Calculated properties

formula, space group, system, theory, Curie temperature by linear response [K]
Sr3FeO5, P4/mmm, transition: Curie, "r²SCAN linear response, Monte Carlo", 472